TaW (space group Amm2); MACE-MPA-0 (machine-learned potential); atomic volume 17.1 A^3/atom
BaAgFeAs2 (space group F222); PBE; lattice parameter along the a axis 6.024 Å; b-axis lattice constant 6.025 Å; lattice constant c 12.78 Å; mass density 6.458 g/cm^3; mean nearest-neighbour distance 2.751 Å
Cr4OS3Cl4 (space group Pmm2); rev-vdW-DF2; largest atomic spin magnetic moment 2.986 μ_B
AuGa2 (space group Fm-3m); LDA; lowest optical-branch frequency at the BZ center (negative for an imaginary mode) 149.0 cm-1